zinc blende AlN co-doped with 12.5% Ga and 12.5% La on the cation sites, zero pressure, one Al36Ga6La6N48 SQS by DFT-PBEsol (remark: not checked against measurements) -> energy relative to the wurtzite phase 28.6 meV per formula unit
non-crystalline Ga-Zn oxide of metal composition Ga:Zn = 1:1, O atom (bonded to 2 Ga and 1 Zn; 2.50 Å from the defect) at an O vacancy holding one H (charge -1; as H on metal; the missing O was bonded to 1 Ga and 3 Zn; nearest metals Zn at 1.7 Å, Ga at 1.7 Å, Zn at 1.8 Å, Zn at 2.1 Å and Zn at 3.7 Å) by LAK on r2SCAN geometries (remark: such values missed their lab check; a learned potential made the glass; it may ionize in a larger cell; metals trap two of the electrons) -> quadrupole coupling C_Q of ¹⁷O -5.18 MHz
wurtzite ZnO, Pd_{i} defect, lowest-energy state along the hop path by DFT-PBEsol (remark: a rival form or path lies close; not checked against measurements) -> lowest principal value of the elastic dipole (positive if it expands the crystal) (charge 0) 13.5 eV, middle principal value of the elastic dipole (positive if it expands the crystal) (charge 0) 17.1 eV, highest principal value of the elastic dipole (positive if it expands the crystal) (charge 0) 19.0 eV
gas-phase dissociative ionization e⁻ + As(NEt2)2(OH) → As(NEt2)(OH) + NEt2⁺ (rearranged) + 2 e⁻ by r2SCAN-D4//ωB97X-D3(BJ) (remark: not checked against measurements) -> thermochemical threshold energy at 0 K 7.49 eV
aqueous HF2⁻-mediated cleavage of Si-B in SiF3-BH3⁻, a cluster mimicking B-doped silicon, 3 additional explicit water molecules, 1 M etchant, associative mechanism by LC-ωPBE-D3(BJ)/SMD//B3LYP-D4 (remark: this method missed its lab check; continuum solvation is poor at so high a charge) -> Gibbs energy barrier at 25 °C (largest rise from the reactants or any minimum reached first) 109.3 kJ/mol, log10 of the Eyring rate per bond in s⁻¹ (25 °C, 1 mol/L of etchant) -6.4
Rh(111) with 4.0 Br per nm² on its terrace, etch step *RhBr2 + *Br → RhBr3(g) (the Rh is an adatom, and takes Br from the terrace), 0.99 nm² cell by r2SCAN+rVV10 (remark: not checked against measurements; r2SCAN+rVV10's magnetism here may be an artefact; the open-shell product is less sure) -> desorption energy of the gaseous product 5.41 eV
a (001) superlattice of perovskite CaTiO3 and CaZrO3, 1 and 1 cation planes in turn, stress-free, space group P21, pseudocubic axes a ≤ b, single domain at 0 K and fixed strain by r2SCAN+rVV10 with PBEsol's Born charges and ε∞ (remark: this method missed its lab check; the cell is polar, so this may be a frozen ferroelectric's response; r2SCAN+rVV10 overestimates undoped CaTiO3's permittivity) -> permittivity between fields of ±1 MV/cm (normal to the layers) 46.5, polarization induced by 1 MV/cm (normal to the layers) 4.03 μC/cm², energy density stored at 1 MV/cm (normal to the layers) 2.00 J/cm³
N on O's site near the interface of amorphous Al2O3 on amorphous InGaZnO4, 1.4 Å into the amorphous Al2O3 from interface 2, at a site bonded to 3 Al by HISS (remark: one site in one model; a metastable level in HSE06; the same calculation in HSE06 missed its lab check) -> transition level above valence band of amorphous InGaZnO4 (+1/0) 1.04 eV
baddeleyite-type HfO2, Pd_{Hf} defect, charge +2, spin 1, about C1 symmetry, nucleus: Hf with 7 O at 2.02 to 2.28 Å, 4.11 Å from the atom with the most spin by DD-PBE0 on HSE06 geometries (remark: hardly checked against measurements for such a metal; the isotropic part lacks core polarization) -> isotropic ¹⁷⁷Hf hyperfine coupling a -9.27 MHz, axial ¹⁷⁷Hf hyperfine coupling b (A∥ = a + 2b) -0.30 MHz
loss of one I atom from adsorbed AlI3 to the Al/Rh-terminated RhAl(110) surface, leaving AlI2* and I* by r2SCAN+rVV10//rev-vdW-DF2 (remark: the same calculation in rev-vdW-DF2 missed its lab check; it probably has a faster way to split; no saddle, as the path falls straight to the products; the top lies below the separated reactants or products) -> energy of the proposed path's top above the adsorbed reactant -0.06 eV
CoSi2 (Fm-3m), vacancy-mediated migration of In, substitutional on the Si site, paired with a Si vacancy, chemical potentials limited by the elemental phases or spontaneous vacancy formation, competing compounds neglected by optB86b-vdW on r2SCAN geometries (remark: the same calculation in r2SCAN missed its lab check; may not be converged with the cell's size; diffusion in real samples may be far faster) -> activation energy of diffusion with equilibrium vacancies (Co-rich) 2.53 eV, activation energy of diffusion with equilibrium vacancies (Si-rich) 3.20 eV
reaction Hf(N(CH3)2)3Cp(NH)* → Hf(HN(CH3)2)(N(CH3)2)2CpN* on Hf/N-terminated HfN(100) by r2SCAN+rVV10//rev-vdW-DF2 (remark: this method puts whole depositions too far uphill) -> reaction energy (each species adsorbed separately) 1.00 eV